Simulation summary

With DFT (r2SCAN), we obtain for P_C + H near the 4H-SiC/SiO2 interface (polar faces) (3.8 Å into the 4H-SiC from interface 1, the Si face, (0001), of 4H-SiC against SiO2) (remark: one site in one model; the passivant doesn't stay bonded at the defect; the same calculation in HSE06 missed its lab check) a Fermi level above the 4H-SiC VBM at which charge states +2 and 0 have equal formation energy of 0.97 eV.